Relaxed structures from a DFT study of HCHO adsorbed on N-terminated ε-TaN(10-11)

They can include metastable forms and reference structures, such as a clean host or a free molecule. Learned potentials proposed many of the starting structures, and made any amorphous part.

A slab (CH2N48OTa48), relaxed in rev-vdW-DF2 with the first 56 atoms held:
100
Lattice="10.7408 0 0 0 10.4199 0 0 0 25" pbc="T T F"
N 3.712 1.023 6
N 9.083 3.628 6
N 3.712 6.233 6
N 9.083 8.838 6
Ta 5.541 0 6.553
Ta 0.17 2.605 6.553
Ta 5.541 5.21 6.553
Ta 0.17 7.815 6.553
Ta 2.224 0 6.961
N 7.594 0.559 6.961
Ta 7.594 2.605 6.961
N 2.224 3.164 6.961
Ta 2.224 5.21 6.961
N 7.594 5.769 6.961
Ta 7.594 7.815 6.961
N 2.224 8.374 6.961
Ta 9.648 0 7.369
Ta 4.277 2.605 7.369
Ta 9.648 5.21 7.369
Ta 4.277 7.815 7.369
N 0.735 1.023 7.922
N 6.106 3.628 7.922
N 0.735 6.233 7.922
N 6.106 8.838 7.922
N 5.292 1.023 8.447
N 10.662 3.628 8.447
N 5.292 6.233 8.447
N 10.662 8.838 8.447
Ta 7.12 0 9
Ta 1.75 2.605 9
Ta 7.12 5.21 9
Ta 1.75 7.815 9
Ta 3.803 0 9.408
N 9.174 0.559 9.408
Ta 9.174 2.605 9.408
N 3.803 3.164 9.408
Ta 3.803 5.21 9.408
N 9.174 5.769 9.408
Ta 9.174 7.815 9.408
N 3.803 8.374 9.408
Ta 0.486 0 9.816
Ta 5.857 2.605 9.816
Ta 0.486 5.21 9.816
Ta 5.857 7.815 9.816
N 2.315 1.023 10.369
N 7.685 3.628 10.369
N 2.315 6.233 10.369
N 7.685 8.838 10.369
N 6.872 1.023 10.894
N 1.501 3.628 10.894
N 6.872 6.233 10.894
N 1.501 8.838 10.894
Ta 8.7 0 11.447
Ta 3.33 2.605 11.447
Ta 8.7 5.21 11.447
Ta 3.33 7.815 11.447
Ta 0.014 7.809 11.841
Ta 5.396 10.395 11.844
N 0.011 0.561 11.86
Ta 0.024 2.599 11.866
N 5.377 3.158 11.859
Ta 5.383 5.198 11.858
N 0.015 5.768 11.859
N 5.382 8.355 11.854
Ta 2.064 0.005 12.271
Ta 7.428 2.603 12.275
Ta 2.069 5.214 12.267
Ta 7.436 7.811 12.26
N 3.916 1.009 12.793
N 9.272 3.631 12.802
N 3.884 6.237 12.795
N 9.273 8.842 12.793
N 8.418 1.004 13.338
N 8.412 6.214 13.324
N 3.043 8.817 13.318
N 3.062 3.578 13.351
Ta 10.35 0.036 13.941
Ta 4.975 2.579 13.925
Ta 10.349 5.245 13.944
Ta 4.968 7.787 13.927
N 1.645 0.615 14.341
N 6.997 3.204 14.343
Ta 6.865 5.22 14.261
N 1.59 5.849 14.262
Ta 1.486 7.839 14.256
N 7 8.368 14.314
Ta 6.882 10.376 14.251
Ta 1.507 2.629 14.371
Ta 9.1 2.652 14.603
Ta 3.655 5.16 14.646
Ta 9.097 7.853 14.591
Ta 3.741 10.399 14.584
N 5.4 0.903 15.146
N 5.368 6.159 15.139
N 10.691 3.624 15.188
N 10.734 8.805 15.159
O 2.709 3.904 15.993
C 4.086 3.49 16.071
H 4.187 2.408 16.224
H 4.612 4.011 16.89

A slab (CH2N48OTa48), relaxed in rev-vdW-DF2 with the first 56 atoms held:
100
Lattice="10.7408 0 0 0 10.4199 0 0 0 25" pbc="T T F"
N 3.712 1.023 6
N 9.083 3.628 6
N 3.712 6.233 6
N 9.083 8.838 6
Ta 5.541 0 6.553
Ta 0.17 2.605 6.553
Ta 5.541 5.21 6.553
Ta 0.17 7.815 6.553
Ta 2.224 0 6.961
N 7.594 0.559 6.961
Ta 7.594 2.605 6.961
N 2.224 3.164 6.961
Ta 2.224 5.21 6.961
N 7.594 5.769 6.961
Ta 7.594 7.815 6.961
N 2.224 8.374 6.961
Ta 9.648 0 7.369
Ta 4.277 2.605 7.369
Ta 9.648 5.21 7.369
Ta 4.277 7.815 7.369
N 0.735 1.023 7.922
N 6.106 3.628 7.922
N 0.735 6.233 7.922
N 6.106 8.838 7.922
N 5.292 1.023 8.447
N 10.662 3.628 8.447
N 5.292 6.233 8.447
N 10.662 8.838 8.447
Ta 7.12 0 9
Ta 1.75 2.605 9
Ta 7.12 5.21 9
Ta 1.75 7.815 9
Ta 3.803 0 9.408
N 9.174 0.559 9.408
Ta 9.174 2.605 9.408
N 3.803 3.164 9.408
Ta 3.803 5.21 9.408
N 9.174 5.769 9.408
Ta 9.174 7.815 9.408
N 3.803 8.374 9.408
Ta 0.486 0 9.816
Ta 5.857 2.605 9.816
Ta 0.486 5.21 9.816
Ta 5.857 7.815 9.816
N 2.315 1.023 10.369
N 7.685 3.628 10.369
N 2.315 6.233 10.369
N 7.685 8.838 10.369
N 6.872 1.023 10.894
N 1.501 3.628 10.894
N 6.872 6.233 10.894
N 1.501 8.838 10.894
Ta 8.7 0 11.447
Ta 3.33 2.605 11.447
Ta 8.7 5.21 11.447
Ta 3.33 7.815 11.447
Ta 0.025 2.58 11.844
Ta 5.384 10.414 11.841
N 0.012 0.54 11.854
N 5.382 3.166 11.86
Ta 5.394 5.204 11.866
N 0.007 5.762 11.859
Ta 0.013 7.803 11.858
N 5.386 8.373 11.859
Ta 7.434 2.61 12.271
Ta 2.058 5.208 12.275
Ta 7.44 7.819 12.267
Ta 2.066 10.416 12.26
N 3.903 1.027 12.793
N 9.287 3.614 12.793
N 3.901 6.236 12.802
N 9.255 8.842 12.794
N 8.414 1.003 13.318
N 3.047 3.609 13.338
N 3.041 8.819 13.324
N 8.432 6.183 13.351
Ta 4.979 2.641 13.942
Ta 10.345 5.183 13.925
Ta 4.978 7.85 13.944
Ta 10.338 10.392 13.927
Ta 6.856 0.024 14.256
N 1.629 0.554 14.313
Ta 1.512 2.562 14.251
N 7.015 3.221 14.341
N 1.627 5.809 14.343
Ta 1.495 7.825 14.261
N 6.961 8.454 14.262
Ta 6.877 5.234 14.371
Ta 3.727 0.038 14.591
Ta 9.112 2.584 14.585
Ta 3.729 5.257 14.603
Ta 9.026 7.766 14.646
N 0.029 3.507 15.146
N 10.739 8.765 15.139
N 5.364 0.99 15.159
N 5.321 6.229 15.188
O 8.08 6.511 15.993
C 9.456 6.095 16.072
H 9.555 5.012 16.224
H 9.982 6.615 16.891

A slab (CH2N48OTa48), relaxed in rev-vdW-DF2 with the first 56 atoms held:
100
Lattice="10.7408 0 0 0 10.4199 0 0 0 25" pbc="T T F"
N 3.712 1.023 6
N 9.083 3.628 6
N 3.712 6.233 6
N 9.083 8.838 6
Ta 5.541 0 6.553
Ta 0.17 2.605 6.553
Ta 5.541 5.21 6.553
Ta 0.17 7.815 6.553
Ta 2.224 0 6.961
N 7.594 0.559 6.961
Ta 7.594 2.605 6.961
N 2.224 3.164 6.961
Ta 2.224 5.21 6.961
N 7.594 5.769 6.961
Ta 7.594 7.815 6.961
N 2.224 8.374 6.961
Ta 9.648 0 7.369
Ta 4.277 2.605 7.369
Ta 9.648 5.21 7.369
Ta 4.277 7.815 7.369
N 0.735 1.023 7.922
N 6.106 3.628 7.922
N 0.735 6.233 7.922
N 6.106 8.838 7.922
N 5.292 1.023 8.447
N 10.662 3.628 8.447
N 5.292 6.233 8.447
N 10.662 8.838 8.447
Ta 7.12 0 9
Ta 1.75 2.605 9
Ta 7.12 5.21 9
Ta 1.75 7.815 9
Ta 3.803 0 9.408
N 9.174 0.559 9.408
Ta 9.174 2.605 9.408
N 3.803 3.164 9.408
Ta 3.803 5.21 9.408
N 9.174 5.769 9.408
Ta 9.174 7.815 9.408
N 3.803 8.374 9.408
Ta 0.486 0 9.816
Ta 5.857 2.605 9.816
Ta 0.486 5.21 9.816
Ta 5.857 7.815 9.816
N 2.315 1.023 10.369
N 7.685 3.628 10.369
N 2.315 6.233 10.369
N 7.685 8.838 10.369
N 6.872 1.023 10.894
N 1.501 3.628 10.894
N 6.872 6.233 10.894
N 1.501 8.838 10.894
Ta 8.7 0 11.447
Ta 3.33 2.605 11.447
Ta 8.7 5.21 11.447
Ta 3.33 7.815 11.447
Ta 0.015 2.597 11.843
Ta 5.397 5.186 11.848
N 0.014 0.556 11.858
N 5.381 3.145 11.855
N 0.011 5.773 11.858
Ta 0.01 7.813 11.852
N 5.377 8.366 11.857
Ta 5.386 10.406 11.86
Ta 2.065 0.001 12.267
Ta 7.436 2.604 12.26
Ta 2.067 5.215 12.271
Ta 7.425 7.811 12.276
N 3.885 1.018 12.798
N 9.274 3.631 12.792
N 3.921 6.223 12.798
N 9.269 8.842 12.802
N 8.415 1.01 13.32
N 3.042 3.604 13.316
N 8.416 6.213 13.341
N 3.063 8.796 13.348
Ta 10.346 0.026 13.941
Ta 4.962 2.583 13.927
Ta 10.346 5.243 13.939
Ta 4.977 7.77 13.935
Ta 6.879 0.015 14.258
N 1.603 0.624 14.29
Ta 1.489 2.624 14.263
N 6.998 3.167 14.314
Ta 6.878 5.174 14.259
N 1.646 5.818 14.332
Ta 1.51 7.833 14.347
N 6.993 8.416 14.336
Ta 9.095 2.645 14.593
Ta 3.742 5.183 14.593
Ta 9.104 7.865 14.606
Ta 3.643 10.405 14.636
N 5.37 0.949 15.126
N 10.737 3.592 15.16
N 5.379 6.115 15.163
N 10.708 8.831 15.195
O 4.347 8.787 15.73
C 2.953 8.623 16.119
H 2.836 7.651 16.638
H 2.717 9.38 16.901

A slab (CH2N48OTa48), relaxed in rev-vdW-DF2 with the first 56 atoms held:
100
Lattice="10.7408 0 0 0 10.4199 0 0 0 25" pbc="T T F"
N 3.712 1.023 6
N 9.083 3.628 6
N 3.712 6.233 6
N 9.083 8.838 6
Ta 5.541 0 6.553
Ta 0.17 2.605 6.553
Ta 5.541 5.21 6.553
Ta 0.17 7.815 6.553
Ta 2.224 0 6.961
N 7.594 0.559 6.961
Ta 7.594 2.605 6.961
N 2.224 3.164 6.961
Ta 2.224 5.21 6.961
N 7.594 5.769 6.961
Ta 7.594 7.815 6.961
N 2.224 8.374 6.961
Ta 9.648 0 7.369
Ta 4.277 2.605 7.369
Ta 9.648 5.21 7.369
Ta 4.277 7.815 7.369
N 0.735 1.023 7.922
N 6.106 3.628 7.922
N 0.735 6.233 7.922
N 6.106 8.838 7.922
N 5.292 1.023 8.447
N 10.662 3.628 8.447
N 5.292 6.233 8.447
N 10.662 8.838 8.447
Ta 7.12 0 9
Ta 1.75 2.605 9
Ta 7.12 5.21 9
Ta 1.75 7.815 9
Ta 3.803 0 9.408
N 9.174 0.559 9.408
Ta 9.174 2.605 9.408
N 3.803 3.164 9.408
Ta 3.803 5.21 9.408
N 9.174 5.769 9.408
Ta 9.174 7.815 9.408
N 3.803 8.374 9.408
Ta 0.486 0 9.816
Ta 5.857 2.605 9.816
Ta 0.486 5.21 9.816
Ta 5.857 7.815 9.816
N 2.315 1.023 10.369
N 7.685 3.628 10.369
N 2.315 6.233 10.369
N 7.685 8.838 10.369
N 6.872 1.023 10.894
N 1.501 3.628 10.894
N 6.872 6.233 10.894
N 1.501 8.838 10.894
Ta 8.7 0 11.447
Ta 3.33 2.605 11.447
Ta 8.7 5.21 11.447
Ta 3.33 7.815 11.447
Ta 0.027 2.581 11.848
Ta 5.385 10.412 11.843
N 0.01 0.54 11.855
N 5.382 3.168 11.859
Ta 5.381 5.208 11.853
N 0.006 5.761 11.857
Ta 0.016 7.801 11.86
N 5.385 8.371 11.859
Ta 7.437 2.61 12.271
Ta 2.055 5.206 12.275
Ta 7.435 7.816 12.267
Ta 2.066 10.419 12.26
N 3.904 1.026 12.792
N 9.291 3.618 12.798
N 3.899 6.237 12.802
N 9.255 8.833 12.799
N 8.412 1 13.316
N 3.046 3.608 13.341
N 8.434 6.191 13.347
N 3.044 8.825 13.32
Ta 4.977 2.638 13.939
Ta 10.349 5.164 13.935
Ta 4.975 7.843 13.94
Ta 10.332 10.398 13.927
Ta 6.86 0.019 14.262
N 1.627 0.562 14.314
Ta 1.508 2.568 14.258
N 7.017 3.214 14.333
Ta 6.879 5.23 14.345
N 1.623 5.811 14.336
Ta 1.508 7.83 14.258
N 6.972 8.439 14.289
Ta 3.724 0.041 14.593
Ta 9.111 2.578 14.593
Ta 3.733 5.261 14.606
Ta 9.015 7.796 14.636
N -0.001 8.765 15.126
N 5.367 0.987 15.16
N 0.01 3.509 15.163
N 5.336 6.227 15.194
O 9.725 6.179 15.733
C 8.332 6.041 16.123
H 8.184 5.056 16.608
H 8.114 6.78 16.927

A slab (CH2N48OTa48), relaxed in rev-vdW-DF2 with the first 56 atoms held:
100
Lattice="10.7408 0 0 0 10.4199 0 0 0 25" pbc="T T F"
N 3.712 1.023 6
N 9.083 3.628 6
N 3.712 6.233 6
N 9.083 8.838 6
Ta 5.541 0 6.553
Ta 0.17 2.605 6.553
Ta 5.541 5.21 6.553
Ta 0.17 7.815 6.553
Ta 2.224 0 6.961
N 7.594 0.559 6.961
Ta 7.594 2.605 6.961
N 2.224 3.164 6.961
Ta 2.224 5.21 6.961
N 7.594 5.769 6.961
Ta 7.594 7.815 6.961
N 2.224 8.374 6.961
Ta 9.648 0 7.369
Ta 4.277 2.605 7.369
Ta 9.648 5.21 7.369
Ta 4.277 7.815 7.369
N 0.735 1.023 7.922
N 6.106 3.628 7.922
N 0.735 6.233 7.922
N 6.106 8.838 7.922
N 5.292 1.023 8.447
N 10.662 3.628 8.447
N 5.292 6.233 8.447
N 10.662 8.838 8.447
Ta 7.12 0 9
Ta 1.75 2.605 9
Ta 7.12 5.21 9
Ta 1.75 7.815 9
Ta 3.803 0 9.408
N 9.174 0.559 9.408
Ta 9.174 2.605 9.408
N 3.803 3.164 9.408
Ta 3.803 5.21 9.408
N 9.174 5.769 9.408
Ta 9.174 7.815 9.408
N 3.803 8.374 9.408
Ta 0.486 0 9.816
Ta 5.857 2.605 9.816
Ta 0.486 5.21 9.816
Ta 5.857 7.815 9.816
N 2.315 1.023 10.369
N 7.685 3.628 10.369
N 2.315 6.233 10.369
N 7.685 8.838 10.369
N 6.872 1.023 10.894
N 1.501 3.628 10.894
N 6.872 6.233 10.894
N 1.501 8.838 10.894
Ta 8.7 0 11.447
Ta 3.33 2.605 11.447
Ta 8.7 5.21 11.447
Ta 3.33 7.815 11.447
Ta 5.377 5.203 11.832
N 0.007 5.77 11.836
Ta 5.389 10.409 11.844
N 0.013 0.548 11.856
Ta 0.023 2.589 11.852
N 5.377 3.164 11.854
Ta 0.012 7.814 11.852
N 5.393 8.369 11.859
Ta 7.435 2.609 12.268
Ta 2.066 5.209 12.264
Ta 7.451 7.809 12.281
Ta 2.068 10.415 12.261
N 3.905 1.021 12.79
N 9.277 3.622 12.787
N 3.9 6.229 12.789
N 9.26 8.852 12.799
N 8.417 1.003 13.323
N 3.043 3.598 13.344
N 3.046 8.82 13.325
N 8.442 6.174 13.429
Ta 10.339 0.002 13.928
Ta 4.982 2.628 13.936
Ta 10.399 5.181 13.876
Ta 4.98 7.831 13.934
Ta 6.863 0.012 14.261
N 1.633 0.578 14.317
Ta 1.502 2.582 14.268
N 7.02 3.169 14.346
N 1.633 5.803 14.324
Ta 1.492 7.824 14.255
N 6.975 8.437 14.278
Ta 6.858 5.185 14.392
Ta 3.724 0.036 14.593
Ta 9.105 2.61 14.586
Ta 3.72 5.252 14.599
Ta 9.046 7.827 14.727
N 10.739 3.59 15.148
N 5.365 0.976 15.16
N 5.323 6.217 15.179
N 0.014 8.783 15.151
O 8.638 6.71 16.215
C 7.928 5.478 16.413
H 8.641 4.725 16.796
H 7.16 5.637 17.186
